Simulation summary

When FeSi2 (Cmce) is calculated with hybrid DFT (HSE06), the calculated largest spacing between adjacent energy levels near the Fermi level is 1.612 eV and the calculated highest occupied to lowest unoccupied eigenvalue gap is 1.612 eV. When it is measured, the band gap is 0.88 eV (thermal gap extrapolated to 0 K, intrinsic range, resistivity vs temperature).
When As substituting for N (site 4 of 6) in SrMoN3 (P1) (1 in 18) is calculated with mBEEF, the calculated largest spacing between adjacent energy levels near the Fermi level is 0.701 eV and the calculated highest occupied to lowest unoccupied eigenvalue gap is 0.701 eV.
When Sb12P2Se14Te7 (R3) (pair in the far arrangement) is calculated with r²SCAN+D3(BJ), the calculated largest spacing between adjacent energy levels near the Fermi level is 0.519 eV and the calculated highest occupied to lowest unoccupied eigenvalue gap is 0.519 eV.
We ran DFT (LDA) on LaAgGeTe3 (P2_1/m) and found that its calculated largest spacing between adjacent energy levels near the Fermi level is 1.000 eV and its calculated highest occupied to lowest unoccupied eigenvalue gap is 1.000 eV.